Computed values

Si(110), with one H on each top Si atom, etch step (*Si)(*SiH)2SiH + H2O(g) + H2O(g) → (*Si)(*SiH)2Si(OH) + H2(g) + H2O(g) (H2O replacing H, with a second H2O as the proton's relay), 1.25 nm² cell; r2SCAN+rVV10 (remark: its k-points omit Γ, so the gap may be too wide); position of the slab's lowest empty electronic level after the step and loss of any gaseous product (vacuum level set to zero): -3.31 eV